Calculated properties

As2O2S in I-4
functional: the learned potential PET-MAD, at its own relaxed structure and not DFT's
atomic volume predicted by a machine-learning interatomic potential: 23.23 A^3/atom
ML-potential formation energy E_form: -0.856 eV atom⁻¹
MLIP-predicted energy above the convex hull of competing phases: 89 meV per atom